Calculated properties

hydroxylated α-Al₂O₃ substrate, (0001) face, bridging OH site density 15.3 nm⁻², reaction O-AlH2(NEtMe2)* + H2O → O-AlH(OH)(NEtMe2)* + H2 (co-reactant's ligand exchange; following O-H* + AlH3(NEtMe2) → O-AlH2(NEtMe2)* + H2; the grafted Al is bonded to one O and one OH of the surface), periodic surface cell, 1.37 nm² / HSE06-D3(BJ)//r2SCAN+rVV10 (remark: r2SCAN+rVV10 missed its lab check on barriers; other bonds change too) / forward reaction barrier from the adsorbed state: 0.65 eV / TS energy vs. separated reactants: 0.00 eV / backward barrier from the adsorbed products: 1.24 eV
α-cristobalite SiO2(101) with 4.9 F per nm², ligand transfer F* + CF3COOH → CF3COO* + HF, which hands CF3COO to a top Si atom (originally bonded to 3 O and 1 F), 1.63 nm² cell / HSE06-D3(BJ)//r2SCAN+rVV10 (remark: r2SCAN+rVV10 missed its lab check on barriers) / intrinsic barrier from the adsorbed state: 1.23 eV / ETS relative to the separated reactants: 0.80 eV / backward barrier from the adsorbed product state: 0.09 eV / Ea,overall (largest rise from any state to a later one, incl. desorption): 1.23 eV
bare AlAs (110) surface, reaction Si2H6(g) → SiH3* + SiH3* (dissociative adsorption; SiH3 goes to the Al atom and SiH3 to the As atom) at two bonded surface atoms (bare Al and bare As), slab area 1.36 nm² per cell / rev-vdW-DF2//r2SCAN+rVV10 (remark: r2SCAN+rVV10 missed its lab check on barriers) / barrier height ΔE‡ referenced to the adsorbed reactant state: 1.29 eV / energy of the transition state with respect to the infinitely separated reactants: 0.57 eV / reverse barrier height: 1.50 eV / overall Ea (max. rise from any state to a later state): 1.29 eV
amorphous La2Si2O7, reaction Si-O + H2S → Si-SH + H-O of one molecule with one Si-O bond, at one typical bond / PBE0-D3(BJ) on r2SCAN+rVV10 geometries (remark: barely checked against measurements; a learned potential made the glass; probably about 0.2 eV too low, to judge by coupled cluster on molecules; the search is unsure in glasses with a metal; many such bonds gave no path; a higher saddle may lie on the way; includes the molecule's move from another atom, where it may react more easily) / activation energy Ea from the lowest-energy pre-reaction state at the bond: 1.06 eV
otherwise clean GaSb(110), reaction AsH2C(CH3)3(g) + CH3* → AsHC(CH3)3* + CH4(g) (exchange with a surface group; the molecule's H atom bonds to the surface group's C atom, and the rest of the molecule stays on the surface) at a surface Ga atom, a neighbouring Sb bears H, 1.58 nm² cell / rev-vdW-DF2//r2SCAN+rVV10 (remark: not checked against measurements) / forward reaction barrier from the adsorbed state: 1.19 eV / TS energy vs. separated reactants: 0.37 eV / backward barrier from the adsorbed products: 1.43 eV
Ge(111), with one H on each top Ge atom, etch step (*Ge)SiCl3 → *GeCl + SiCl2(g) (SiCl2 leaving), 1.25 nm² cell / r2SCAN+rVV10 (remark: this method missed its lab check on barriers; the products lie above the transition state; the saddle covers only part of the step) / activation energy Ea: 1.99 eV / effective activation energy Ea,eff (largest rise from any state to any subsequent state, desorption included): 2.32 eV
hydroxylated ZrO₂(-111) (monoclinic) with 2.3 terminal OH, 2.3 bridging OH and 2.3 H₂O per square nanometre, reaction O-H* + SiH2(NEt2)2 → O-SiH2(NEt2)* + HNEt2 (first ligand exchange), periodic surface cell, 1.33 nm² / rev-vdW-DF2//r2SCAN+rVV10 (remark: r2SCAN+rVV10 missed its lab check on barriers; a higher saddle may lie on the way; the saddle covers only part of the step) / activation barrier from an intermediate: 0.20 eV / TS energy vs. separated reactants: -1.02 eV / backward barrier from the adsorbed products: 0.18 eV / Ea,overall incl. desorption (largest energy increase from any state to a later one): 0.72 eV
otherwise clean Si₀.₅Ge₀.₅(001)-(2×1) coherently strained to Si (−2.0% strain), reaction SnH3* → SnH2* + H* (decomposition of an adsorbed fragment; the group's H moves to a surface Si atom that is three or more bonds from its site, and its Sn atom bonds to a surface Si atom that is two bonds from its site) at the two atoms of one dimer (Si-SnH3 and Si-H), periodic surface cell, 2.36 nm² / r2SCAN+rVV10 (remark: this method missed its lab check on barriers; a state with two lone dangling bonds may have a lower, spin-polarized form; one random arrangement of the alloy) / energy barrier: 0.30 eV / reverse reaction barrier: 1.43 eV
(-111) HfF₄ surface, ligand transfer F* + HCl → Cl* + HF, which hands Cl to a top Hf atom (originally bonded to 6 F), 1.78 nm^2 surface supercell / HSE06-D3(BJ)//r2SCAN+rVV10 (remark: r2SCAN+rVV10 missed its lab check on barriers; the barrier may be largely the molecule's release from another site) / intrinsic barrier from the adsorbed state: 0.43 eV / ETS relative to the separated reactants: 0.01 eV / backward barrier from the adsorbed product state: 0.16 eV
clean InAs(001) β2(2×4), reaction Si2H6(g) → SiH3* + SiH3* (dissociative adsorption; SiH3 goes to the In atom and SiH3 to the As atom) at a threefold atom at the trench's edge and the dimer atom that it bears (bare In and bare As), periodic surface cell, 2.96 nm² / HSE06-D3(BJ)//r2SCAN+rVV10 (remark: r2SCAN+rVV10 missed its lab check on barriers) / forward reaction barrier from the adsorbed state: 1.55 eV / TS energy vs. separated reactants: 0.75 eV / effective energy barrier (largest climb from any state to any later state on the path): 1.55 eV
clean Ge(001)-(2×1), reaction SiH3CH3(g) → SiH2CH3* + H* (dissociative adsorption; SiH2CH3 goes to the P atom and H to the Ge atom) at the two atoms of one dimer (bare Ge and bare P), periodic surface cell, 2.56 nm² / r2SCAN+rVV10 (remark: this method missed its lab check on barriers) / forward reaction barrier from the adsorbed state: 0.42 eV / TS energy vs. separated reactants: -0.02 eV / reverse reaction barrier: 1.44 eV
otherwise uncovered (10-10) GaN at a lateral lattice strain of −1.5%, reaction CH3* + H* → CH4(g) (recombinative desorption) at two bonded surface atoms (Ga-CH3 and N-H), periodic surface cell, 1.28 nm² / HSE06-D3(BJ)//r2SCAN+rVV10 (remark: r2SCAN+rVV10 missed its lab check on barriers) / energy barrier: 2.48 eV / backward barrier from the adsorbed products: 1.00 eV
β-Si₃N₄(0001), surface coverage 6.0 NH₂ nm⁻² and 6.0 NH nm⁻², reaction N-H* + NiCp2 → N-Ni(C5H5)* + CpH (first ligand exchange), periodic surface cell, 1.50 nm² / rev-vdW-DF2//r2SCAN+rVV10 (remark: r2SCAN+rVV10 missed its lab check on barriers; a second program differs on some of this step's energies) / forward reaction barrier from the adsorbed state: 1.78 eV / TS energy vs. separated reactants: 1.34 eV / backward barrier from the adsorbed products: 0.77 eV / Ea,overall incl. desorption (largest energy increase from any state to a later one): 1.78 eV
Ge(001)-(2×1) with no spectator adsorbates around the reaction site, reaction I* + H* → HI(g) (recombinative desorption) at the two atoms of one dimer (Ge-I and Sn-H), periodic surface cell, 2.56 nm² / r2SCAN+rVV10 (remark: this method missed its lab check on barriers) / energy barrier: 1.41 eV / backward barrier from the adsorbed products: 0.03 eV / Ea,overall incl. desorption (largest energy increase from any state to a later one): 1.90 eV
non-crystalline TeO₂, reaction Te-O + H2O → Te-OH + H-O of one molecule with one Te-O bond, single typical site: bond length 2.13 Å, Te under attack with 4 O neighbors, departing O with 2 Te neighbors and a bond angle of 132° / PBE0-D3(BJ) on r2SCAN+rVV10 geometries (remark: barely checked against measurements; a learned potential made the glass; other bonds change too; probably about 0.2 eV too low, to judge by coupled cluster on molecules) / activation energy Ea from the lowest-energy pre-reaction state at the bond: 1.36 eV
bare monoclinic WO3(001), reaction InMe3 → InMe2* + Me* (dissociative adsorption), 1.08 nm² cell / HSE06-D3(BJ)//r2SCAN+rVV10 (remark: r2SCAN+rVV10 missed its lab check on barriers; a higher saddle may lie on the way; a lower path may exist; the saddle covers only a later part of the step) / activation barrier from the start of the path: 0.43 eV / TS energy vs. separated reactants: -0.38 eV / effective energy barrier (largest climb from any state to any later state on the path): 0.45 eV
diamond(100)-(2×1) with F on both atoms of every dimer, one each, etch step (*C)2CF2 + H(g) → (*C)CHF2 + *C• (H• breaking the C-C back bond; once the site has reacted with 1 F2), 1.01 nm^2 surface supercell / ωB97M-V//r2SCAN+rVV10 with a CCSD(T) cluster correction (remark: this method missed its lab check on barriers; semilocal DFT tends to lower or remove radicals' barriers) / intrinsic barrier from the adsorbed state: 1.76 eV / ETS relative to the separated reactants: 1.75 eV / Ea,rev: 3.81 eV / overall activation barrier (maximum energy increase from any state to a subsequent one): 1.76 eV
monoclinic HfO₂(-111) with hydroxyl coverages of 2.3 OH/nm² (terminal) and 2.3 OH/nm² (bridging), reaction O-H* + ZrCl4 → O-ZrCl3* + HCl (first ligand exchange), periodic surface cell, 1.31 nm² / ωB97M-V//r2SCAN+rVV10 (remark: r2SCAN+rVV10 missed its lab check on barriers; a lower path may exist; other bonds change too) / forward reaction barrier from the adsorbed state: 1.28 eV / Ea,overall incl. desorption (largest energy increase from any state to a later one): 1.28 eV
Si(100)-2×1 slab with one OH on every dimer atom on one side of the row and one H on every dimer atom on the other, reaction O-H* + Ta(NMe2)5 → O-Ta(NMe2)4* + HNMe2 (first ligand exchange), slab area 1.18 nm² per cell / rev-vdW-DF2//r2SCAN+rVV10 (remark: r2SCAN+rVV10 missed its lab check on barriers) / barrier height ΔE‡ referenced to the adsorbed reactant state: 0.03 eV / energy of the transition state with respect to the infinitely separated reactants: -0.82 eV / backward activation energy from the adsorbed product complex: 1.37 eV / overall ΔE‡ including the desorption step (greatest rise from any state to any that follows it): 0.93 eV
clean rutile-type GeO₂(110), etch step Br2(g) → Br (on 1 Ge) + Br (on 1 O) (Br2 breaking its Br-Br bond), supercell cross-section 1.07 nm² / rev-vdW-DF2//r2SCAN+rVV10 (remark: not checked against measurements; may be too low, as electrons may enter the slab's coarsely sampled conduction band; sensitive to the slab's thickness) / ΔE‡ relative to the adsorbed reactants: 1.07 eV / ETS (relative to separated reactants): 0.37 eV / activation energy of the reverse reaction: 0.68 eV / overall reaction barrier, taken as the greatest climb from any state to one after it: 1.07 eV
adsorbate-free GaP(110), etch step *Ga + *PH2 + HBr(g) → *Ga-Br + PH3(g) (HBr turning PH2 into PH3; once the site has reacted with 2 HBr), 1.25 nm^2 surface supercell / r2SCAN+rVV10 (remark: not checked against measurements; a higher saddle may lie on the way; the saddle covers only a later part of the step) / intrinsic barrier from the adsorbed state: 0.78 eV / ETS relative to the separated reactants: 0.22 eV
otherwise clean InP(001)-2×4 with mixed dimers, reaction H2(g) + Cl* → H* + HCl(g) (exchange with a surface group; the molecule's H atom bonds to the surface group's Cl atom, and the rest of the molecule stays on the surface) at a surface In atom, a neighbouring P bears H, 2.77 nm² cell / RPBE//r2SCAN+rVV10 (remark: not checked against measurements) / forward reaction barrier from the adsorbed state: 1.47 eV / TS energy vs. separated reactants: 1.50 eV / backward barrier from the adsorbed products: 0.47 eV / Ea,overall incl. desorption (largest energy increase from any state to a later one): 1.50 eV
bare InN(10-10), reaction GaCl3(g) → GaCl2* + Cl* (dissociative adsorption; GaCl2 goes to the In atom and Cl to the N atom) at two top atoms that face each other across a trough (bare In and bare N), periodic surface cell, 1.61 nm² / HSE06-D3(BJ)//r2SCAN+rVV10 (remark: r2SCAN+rVV10 missed its lab check on barriers; a carrier lies partly on the slab's underside; its electronic state is in doubt) / forward reaction barrier from the adsorbed state: 2.75 eV / TS energy vs. separated reactants: -1.06 eV / reverse reaction barrier: 0.18 eV
GaF₃(01-12) at its fivefold site, ligand transfer F* + HI → I* + HF, which hands I to a top Ga atom (originally bonded to 5 F), 2.01 nm^2 surface supercell / ωB97M-V//r2SCAN+rVV10 (remark: r2SCAN+rVV10 missed its lab check on barriers; a barrierless path may exist; a lower path may exist; the saddle may be that of another motion) / intrinsic barrier from the adsorbed state: 0.75 eV / ETS relative to the separated reactants: -0.14 eV / backward barrier from the adsorbed product state: 0.05 eV